HSE06 gives V_O+H+F near the interface of amorphous SiO2 on amorphous InGaZnO4 (3.3 Å into the amorphous InGaZnO4 from interface 1) (remark: one site in one model; includes a wider rearrangement of the stack; a lower structure may be missing; not checked against measurements) a binding energy (positive if bound) relative to free H and F atoms, charge +2 before and after of 7.35 eV, a binding energy (positive if bound) relative to free H and F atoms, Fermi level at the VBM of amorphous InGaZnO4 of 7.35 eV, a binding energy relative to a free H atom and a free F atom (positive if bound), Fermi level at mid-gap of amorphous InGaZnO4 of 7.35 eV and a binding energy relative to a free H atom and a free F atom (positive if bound), Fermi level at the CBM of amorphous InGaZnO4 of 7.35 eV. r2SCAN gives V_O+H+F near the interface of amorphous HfO2 on amorphous SiO2 (1.2 Å into the amorphous HfO2 from interface 1) (remark: one site in one model; not checked against measurements) a binding energy (positive if bound) relative to free H and F atoms, charge +1 before and after of 7.67 eV, a binding energy (positive if bound) relative to free H and F atoms, charge 0 before and after of 9.48 eV and a binding energy relative to a free H atom and a free F atom (positive if bound), Fermi level at the CBM of amorphous HfO2 of 9.48 eV.